First-principles data

Within SOGGA, Cs3NaS [Pm-3m] is found to have an incompressibility of 8 GPa.
Within PBEsol, Ca₂PtRh₃ [#166] is found to have an incompressibility of 146 GPa.
As₂BaCu₂Sr [#164] was studied in HSE06, where its incompressibility equals 57 GPa.
Within PET-OMat-S (machine-learned potential), Hg₃Se₂Te₂Zn [#25] is found to have an incompressibility of 39 GPa.
AlCuZn₂ [#119] was studied in PBEsol, where its incompressibility equals 106 GPa.
Pt2CuZn [Cmmm] was studied in PET-OMat-S (machine-learned potential), where its incompressibility equals 180 GPa.
Within MACE-MPA-0 (machine-learned potential), Cu₂S₂Se₂SnZn [#35] is found to have an incompressibility of 59 GPa.
Within MACE-MPA-0+D3(BJ) (machine-learned potential), BiCa₂O₆Sc [#148] is found to have an incompressibility of 135 GPa.
Within PBEsol, MgZn3Te3Se [Amm2] is found to have an incompressibility of 48 GPa.
Within PBEsol, CuNiSn₄ [#123] is found to have an incompressibility of 84 GPa.
Within PET-OMat-S (machine-learned potential), AsCaCuN [#129] is found to have an incompressibility of 85 GPa.
BiCs₂LaTe₄ [#10] was studied in PBEsol, where its incompressibility equals 27 GPa.
Within PBEsol, F₆GaRb₃ [#2] is found to have an incompressibility of 36 GPa.
Within PET-OMAD-S (machine-learned potential), Lu₄O [#221] is found to have an incompressibility of 73 GPa.
Within PET-MAD-S 1.6 (machine-learned potential), Cd3HgZn3Se7 [R3m] is found to have an incompressibility of 52 GPa.
Within HSE06, PtV₅ [#65] is found to have an incompressibility of 239 GPa.
In₂PSb [#122] was studied in PET-MAD-S 1.6 (machine-learned potential), where its incompressibility equals 53 GPa.
Within PET-MAD-S 1.6 (machine-learned potential), Cd₃Mg₃Se₅Te [#156] is found to have an incompressibility of 46 GPa.
InGa4P3As2 [Imm2] was studied in GFN1-xTB (tight binding), where its incompressibility equals 67 GPa.
Measurements on SrWO4 (I41/a) find a bulk modulus of 64 GPa. Within r²SCAN, scheelite SrWO4 [I41/a] is found to have an incompressibility of 74 GPa.
CoRu₇ [#225] was studied in HISS, where its incompressibility equals 365 GPa.
Within MACE-MPA-0 (machine-learned potential), H₄TeY₂ [#166] is found to have an incompressibility of 75 GPa.
Nb₂NiSi₂ [#127] was studied in HSE06, where its incompressibility equals 207 GPa.
CaGe₂NiRh [#119] was studied in HSE06, where its incompressibility equals 106 GPa.